Calculated properties

Q: What does B2GP-PLYP-D3(BJ)//ωB97X-D3(BJ) give for the gas-phase dissociative electron attachment e⁻ + RuMeF3 → RuMeF2⁻ + F (remark: not checked against measurements; a ground state's spin is unsure)?
A: The thermochemical threshold energy at 0 K is 1.32 eV.

Q: What does rev-vdW-DF2 give for the reaction CH3N(CH)CH2* → CH3N(CH)CH* + H* on Ni(111) (remark: this method missed its lab check)?
A: The activation barrier from the adsorbed reactant is 0.50 eV.

Q: What does optB88-vdW on rev-vdW-DF2 geometries give for an ordered monolayer of the carboxylic acid C19H38O2 (R-COOH → RCOO* + H*, R = octadecyl, H* on a surface anion) on clean α-Al2O3(0001) surface (remark: not checked against measurements; a small difference, which magnifies errors)?
A: The reaction energy per added molecule (on going from 3.41 to 5.11 per nm², negative if favourable) is -3.8 eV.

Task: estimate the r2SCAN result for S substituting for Mo at the coincidence interface of tetragonal MoSi2(110) with N-terminated wurtzite AlN(000-1) (substituting for Mo 1.2 Å from the interface plane, one solute atom per 0.71 nm², matched at 4:9 surface cells, rotated by 0.1°, AlN strained by -2.8% and -3.1%) (remark: not checked against measurements; an idealized interface, with no sites tried inside the AlN).
Answer: segregation energy from a substitutional site in bulk MoSi2 (negative if bound) -2.88 eV

Task: estimate the rev-vdW-DF2 on r2SCAN+rVV10 geometries result for the reaction Si-N + H2O → Si-OH + H-N of one molecule with one Si-N bond in Si-rich hydrogenated amorphous silicon nitride (a-SiN:H, 13 at.% H, Si52N56H16 supercell) (for one representative 1.71 Å Si–N bond, attacked Si coordinated by 4 N, leaving N by 3 Si, at 105° and 117° to the breaking bond) (remark: barely checked against measurements; the glass is a bond-switching model; probably about 0.2 eV too low, to judge by coupled cluster on molecules; the attacked bond doesn't fully break).
Answer: transition-state energy (relative to the free gas and the empty glass) 1.43 eV and activation barrier (from the molecule's lowest state beside the bond) 1.87 eV

Q: What does rev-vdW-DF2 give for the band of the Si-N stretch of NH bonded to Hf and Si (mixed with the motion of the slab's own bonds; one mode per cell) at the reacting site after the step N-H* + HfCp(NMe2)3 → N-Hf(C5H5)(NMe2)2* + HNMe2 on β-Si3N4(0001) with 6.0 NH2/nm² and 6.0 NH/nm² (lateral cell size 1.5 nm²) (remark: such values missed their lab check in r2SCAN+rVV10; the product may have lower forms)?
A: The harmonic wavenumber is 858 cm-1.

Task: estimate the r2SCAN result for an O atom (bonded to 1 Ga and 2 Zn; 2.93 Å from the defect) at interstitial H (charge -1; as H on metal; nearest metals Zn at 1.6 Å, In at 2.0 Å, Zn at 2.5 Å, Zn at 2.5 Å and Ga at 3.0 Å) in glassy InGaZnO4 (remark: such values missed their lab check; a learned potential made the glass; usually not the lowest form at this charge; the sign means little, as η is near 1).
Answer: quadrupole coupling C_Q of ¹⁷O -3.49 MHz and field-gradient asymmetry η 0.98

Q: What does transition-state theory on r2SCAN+rVV10 give for Mo(CO)6 adsorbed on AlN(0001) with 0.75 ML NH2 + 0.25 ML NH3 on the surface Al atoms (lateral cell area: 1.00 nm²) (remark: not checked against measurements; the polar slab has an unscreened field)?
A: The log10 of the rate constant of molecular desorption in s⁻¹ (150 °C) is 12.4.

Q: What does r2SCAN give for a Ga atom (bonded to 4 O; 3.96 Å from the defect) at an O vacancy (charge +2; the missing O was bonded to 2 Ga and 2 Zn; nearest metals Ga at 1.8 Å, Ga at 2.4 Å, Zn at 2.5 Å, Zn at 2.8 Å and Zn at 2.8 Å) in gallium zinc oxide (amorphous, 1 Ga per 1 Zn) (remark: not checked against measurements; a learned potential made the glass; includes a lasting rearrangement of the glass; without the cell's charged background, about 0.2 eV higher per unit of positive charge; with the core hole its sign may differ)?
A: The initial-state Ga 1s binding-energy shift (relative to its element's mean in the defect-free film) is -0.19 eV and the initial-state Ga 1s binding-energy shift (relative to the same atom without the defect) is 0.13 eV.

Q: What does ωB97M-V/C-PCM//B3LYP-D4 give for the aqueous oxidation of the Si-H bond of Si(OSiH3)3-H (a cluster model of silicon's native oxide) by H2O2 with H3O⁺ (3 further explicit waters, etchant at 1 mol/L, its parts already together, a second alternative to the lowest path found, multistep oxidation) (remark: this method missed its lab check)?
A: The Gibbs energy barrier at 25 °C (largest rise from the reactants or any minimum reached first) is 152.6 kJ/mol.

Q: What does LAK on r2SCAN geometries give for an O atom (bonded to 1 In and 3 Zn; 3.10 Å from the defect) at an O vacancy holding one H (charge +1; as H on metal; the missing O was bonded to 2 Ga and 1 Zn; nearest metals Ga at 1.9 Å, Zn at 1.9 Å, Ga at 2.4 Å, Ga at 3.7 Å and Zn at 3.9 Å) in In-Ga-Zn oxide (amorphous, 1:3:2 metal atomic ratio) (remark: such values missed their lab check; a learned potential made the glass)?
A: The quadrupole coupling C_Q of ¹⁷O is -2.42 MHz.

Task: estimate the r2SCAN+rVV10 result for V_O at the 180° domain wall parallel to (100) in the polar orthorhombic Pca2₁ phase of HfO2 (with the tetragonal pattern reversed and the polar layers in register, charge 0, defect at (0.25, 0.25, 0.25) of the non-polar parent's cell, 4-fold O site, one defect per 51 Å² of wall) (remark: not checked against measurements).
Answer: binding energy to the wall (positive if they attract) 0.093 eV and size of its energy difference between the two domains 0.000 eV

Q: What does r2SCAN+rVV10 on rev-vdW-DF2 geometries give for an ordered monolayer of the phosphonic acid C8H19O3P (R-PO(OH)2 → RPO3H* + H*, R = octyl, H* on a surface anion) on (-111) face of bare monoclinic ZrO2 (remark: this kind of calculation missed its lab check; at one density or more, a proton has passed between the heads, so the equation gives their average form; at one density or more, protons moved, so the layer isn't quite the equation's product)?
A: The packing density with the lowest energy per molecule (out of 2.25 and 4.51) is 2.25 molecules/nm².

Task: estimate the RPBE result for H migration by the interstitial mechanism in Fe [Im-3m] (ferromagnetic, at the highest saddle for diffusion in three dimensions, H next to 5 Fe).
Answer: shortest H-Fe distance 1.62 Å, distance of H from the nearest ideal Fe site 1.48 Å and length of H's hop 1.01 Å

Task: estimate the optB88-vdW//rev-vdW-DF2 result for Si3H8 adsorbed on the Si-terminated TaSi2(10-12) surface (remark: the same calculation in rev-vdW-DF2 missed its lab check; some starts fell apart, so it may be short-lived).
Answer: adsorption energy (negative if bound) -1.01 eV and formation energy (against SiH4(g) and H2(g)) -0.82 eV

Q: What does ωB97X-D3(BJ) give for gaseous SiH3(NSi2H6)⁻ (doublet, anion of: trisilylamine (TSA)) (remark: the ion is at best metastable)?
A: The shortest Si-H distance (center to ligand) is 1.517 Å, the longest Si-H distance (center to ligand) is 1.588 Å, the Si-N distance (center to ligand) is 1.813 Å, the smallest H-Si-H angle (at the central atom) is 97 degrees, the largest H-Si-H angle (at the central atom) is 165 degrees and the smallest H-Si-N angle (at the central atom) is 90 degrees.

Q: What does B2GP-PLYP-D3(BJ)//ωB97X-D3(BJ) give for the gas-phase dissociative electron attachment e⁻ + AcOtBu → tBu⁻ + OAc (parent molecule: tert-butyl acetate) (remark: not checked against measurements)?
A: The thermochemical threshold energy at 0 K is 3.79 eV.

Task: estimate the r2SCAN-D4//ωB97X-D3(BJ) result for the reaction SiH3(SH)(g) + e⁻ → SiH3⁻(g) + SH(g) (remark: not checked against measurements).
Answer: thermochemical threshold energy at 0 K 2.29 eV

Task: estimate the PBEsol result for randomly placed Si atoms on Pd sites in Pd2Si [P-62m] (12.2 per 100 lattice sites, or 18% of the Pd sites) (remark: the lattice partly rebuilt itself on relaxing; a cell changed shape, which a film might not allow).
Answer: shortest distance from Si to the nearest Si 2.31 Å, shortest distance from Si to the nearest Pd 2.32 Å and shortest distance from Pd to the nearest Pd 2.63 Å

Task: estimate the r2SCAN result for amorphous ternary In-Si-O oxide, In:Si = 14:1 by atom count (remark: a learned potential made the glass; not checked against measurements).
Answer: mean electron effective mass 0.203 m_e, electronic dielectric constant 4.40 and density 6.66 g/cm³

Task: estimate the ωB97M-V/SMD//B3LYP-D4 result for the aqueous cleavage of the B-N bond of B(OH)2-NHB(NH2)2 (a cluster model of boron nitride) by F⁻ (with 3 extra explicit water molecules and 1 M etchant, via an associative route) (remark: this method missed its lab check).
Answer: Gibbs energy of the reactant complex relative to the separated reactants (25 °C) 24.5 kJ/mol, Gibbs energy of the first transition state relative to the separated reactants (B-F forms, 25 °C) 68.1 kJ/mol, Gibbs energy of the first intermediate relative to the separated reactants (adduct, 25 °C) 49.5 kJ/mol, Gibbs energy of the second transition state relative to the separated reactants (H transfer, 25 °C) 70.3 kJ/mol, Gibbs energy of the second intermediate relative to the separated reactants (adduct, 25 °C) 60.7 kJ/mol and Gibbs energy of the third transition state relative to the separated reactants (H transfer, 25 °C) 69.0 kJ/mol

Q: What does r2SCAN+rVV10 give for the reaction O-H* + Mo(PhEt)2 → O-Mo(PhEt)(PhEt·H)* (Mo(PhEt)2 = bis(ethylbenzene)molybdenum) at a full inhibitor layer of trimethoxy(propyl)silane (bound by Si(nPr)(OMe)3 + H* → SiC5H13O2* + CH4O; 2.8 per nm²) on amorphous SiO2 with 4.1 OH per nm² (1.45 nm² cell) (remark: an unconfirmed saddle; one patch of a glass that a learned potential made; the slab has a lower form)?
A: The Bader charge of the reacting O atom at the transition state is -1.44 e, the Bader charge of the reacting H atom at the transition state is 0.11 e, the Bader charge of the reacting Mo atom at the transition state is 1.22 e and the Bader charge of the reacting C atom at the transition state is -0.07 e.

Q: What does r2SCAN+rVV10 give for Pca2_1 HfO2:Mo with 6.25% Mo and 3.12% charge-compensating vacancies, both on the cation sublattice (cell relaxed to zero stress, single Hf29Mo2O64 SQS, all units switched together through Pbcm, oxygen penetrating the cation planes) (remark: not checked against measurements)?
A: The switching barrier is 154.0 meV per formula unit, the energy of the reversed state relative to the start, with the dopants left in place is 4.3 meV per formula unit and the spontaneous polarization (half the charge switched along c) is 68.5 μC/cm².

Task: estimate the r2SCAN-D4//ωB97X-D3(BJ) result for the gas-phase dissociative electron attachment e⁻ + GaFCl → GaCl⁻ + F (remark: not checked against measurements).
Answer: thermochemical threshold energy at 0 K 2.95 eV

Task: estimate the ωB97M(2)//PBE0-D3(BJ) result for the gas-phase reaction As(OEt)3 → AsH(OEt)2 + MeCHO (remark: not checked against measurements).
Answer: activation enthalpy at 298 K (one step) 213.0 kJ/mol

Task: estimate the HSE06 result for a manganese–boron defect pair (Mn_i–B_Si) in Si (charge 0, spin 2, about Cs symmetry, nucleus: Si with 4 Si at 2.35 to 2.36 Å, 4.8 Å from the atom with the most spin, mean of 2 alike) (remark: the isotropic part lacks core polarization).
Answer: principal ²⁹Si hyperfine value (smallest in size) -3.10 MHz, principal ²⁹Si hyperfine value (middle in size) -3.20 MHz and principal ²⁹Si hyperfine value (largest in size) -5.34 MHz

Task: estimate the ωB97X-D3(BJ) result for the protolytic elimination of HF from MoO2F2 + HCl to form MoO2ClF in the gas phase.
Answer: activation entropy at 298 K and 1 bar (from separated reactants, singlet path) -141.6 J/(mol K) and zero-point contribution to the activation enthalpy (from separated reactants, singlet path) 0.7 kJ/mol

Task: estimate the HSE06 + transition-state theory with a kT/h prefactor result for a defect-free Zn-O bonding site near the interface of an a-SiO2 film on a-InGaZnO4 (model 2) (0.1 Å into the amorphous SiO2 from interface 1, total charge 0, reaction: Zn-O + HF → Zn-F + H-O) (remark: one path at one site in one model; an end point may not be fully relaxed; may include a change elsewhere in the stack; not checked against measurements).
Answer: log10 of the zero-point-corrected forward rate per second (at 125 °C) 6.1, log10 of the zero-point-corrected forward rate per second (at 400 °C) 9.1, log10 of the zero-point-corrected reverse rate per second (at 125 °C) 0.8 and log10 of the zero-point-corrected reverse rate per second (at 400 °C) 6.0

Q: What does r2SCAN give for an arsenic-on-gallium antisite defect in CuAu-I ordered In0.5Ga0.5As (alternating In and Ga (001) planes (real alloy largely random), charge state +2) (remark: such values missed their lab check; one k-point can split like atoms by about 0.3 eV)?
A: The initial-state As 3d binding-energy shift from the perfect crystal (one atom 0.0 Å from the defect's centre) is 2.74 eV and the initial-state As 3d binding-energy shift from the perfect crystal (mean over 4 atoms 2.5 Å from the defect's centre) is 1.12 eV.

Q: What does PBE0-D3(BJ)//ωB97X-D3(BJ) give for the gas-phase dissociative ionization e⁻ + AlH(SiH3) → AlH + SiH3⁺ + 2 e⁻ (remark: not checked against measurements)?
A: The thermochemical threshold energy at 0 K is 9.90 eV.

Q: What does HSE06 give for oxygen vacancy in TiN(001)/m-HfO2(010)/TiN(001) stack with 3.7 extra O atoms per nm² (in monoclinic HfO2, 7.0 Å from the outermost electrode layer at interface 1, site with 4 Hf nearest neighbours, areal density 9.4×10¹³ cm⁻²) (remark: one site in one model; the charge is unsure)?
A: The charge state at the electrode's Fermi level is 2 e.

Task: estimate the B2GP-PLYP-D3(BJ)//ωB97X-D3(BJ) result for gaseous ZnEt2(OH2) (name: aquadiethylzinc) (remark: not checked against measurements).
Answer: vertical ionization energy 8.18 eV and adiabatic ionization energy 7.47 eV